First-principles data

According to TASK, interstitial H near the interface of GeO2 on Ge(001) (5.0 Å into the amorphous GeO2 from interface 1, bonded to 1 O at charge +1, bonded to 1 O at charge -1) (remark: one site in one model; a metastable level in HSE06; includes a wider rearrangement of the stack; the H stays a proton, with its electrons on the stack's own atoms; not converged with the cell's size; the same calculation in HSE06 missed its lab check) has a transition level above valence band of Ge (0/-1) of 0.12 eV.
At the HSE level, interstitial H in the HfO2/Ge(001) interface region (1.4 Å into the amorphous HfO2 from interface 2, the lower (001) face of Ge against HfO2, bonded to 1 O at charge +1, bonded to 2 Hf at charge -1) (remark: one site in one model; one charge is only metastable; includes a wider rearrangement of the stack; its depth differs with its charge; this method missed its lab check) shows a transition level above valence band of Ge (+1/-1) of 2.13 eV, a transition level below conduction band of Ge (+1/-1) of -1.46 eV, a transition level above valence band of amorphous HfO2 (+1/-1) of 3.91 eV and a transition level below conduction band of amorphous HfO2 (+1/-1) of 1.65 eV.
At the HISS level, interstitial H in the Al2O3/Ge(001) interface region (2.2 Å into the amorphous Al2O3 from interface 2, the lower (001) face of Ge against Al2O3, bonded to 1 O at charge +1, bonded to 1 O at charge -1) (remark: one site in one model; one charge is only metastable; the H stays a proton, with its electrons on the stack's own atoms; the same calculation in HSE06 missed its lab check) shows a transition level above valence band of Ge (+1/0) of 1.21 eV.
At the TASK level, interstitial H near the interface of pseudomorphic Ge on Si(001) (6.8 Å into the Si from interface 1, bonded to 2 Si at charge +1, bonded to 1 Si at charge -1) (remark: one site in one model; one charge is only metastable; the same calculation in HSE06 missed its lab check) shows a transition level above valence band of Ge (+1/0) of -0.18 eV, a transition level above valence band of Ge (+1/-1) of -0.26 eV and a transition level above valence band of Ge (0/-1) of -0.35 eV.